Simulation summary

compound & functional & remark & E$_{ad}$ at the lower side of the step edge (isolated-atom reference, negative = stable) [eV] \\
\hline
one adsorbed iron atom at a step with a triangular microfacet (B type) on the (111) surface of palladium & r²SCAN+rVV10 & this method missed its lab check on metal adatoms; the adatom is metastable, as it's lower once it enters or rearranges the surface; the slab's magnetism may be an artefact & -5.070 \\
a single W adatom at a B step (with a triangular microfacet) of Cu(111) & r²SCAN+rVV10 & this method missed its lab check on metal adatoms; the adatom is metastable, as it's lower once it enters or rearranges the surface; functionals disagree on its spin & -4.292 \\
Ru adatom at a close-packed Ni(100) step & r²SCAN+rVV10 & this method missed its lab check on metal adatoms; the adatom is metastable, as it's lower once it enters or rearranges the surface & -5.705 \\
Au adatom at a close-packed W(110) step & GGA-PBEsol & the same calculation in r2SCAN+rVV10 missed its lab check on metal adatoms & -4.512 \\
a single Al adatom at a close-packed step of fcc Co(100) & RPBE & the same calculation in r2SCAN+rVV10 missed its lab check on metal adatoms & -4.007 \\
Pd adatom at a close-packed V(110) step & r²SCAN+rVV10 & this method missed its lab check on metal adatoms & -5.498 \\
Bi adatom at a close-packed Rh(100) step & RPBE & the same calculation in r2SCAN+rVV10 missed its lab check on metal adatoms & -4.370 \\
single iron adatom at an A-type step, with its square microfacet, on Ru(0001) & RPBE & the same calculation in r2SCAN+rVV10 missed its lab check on metal adatoms & -4.445 \\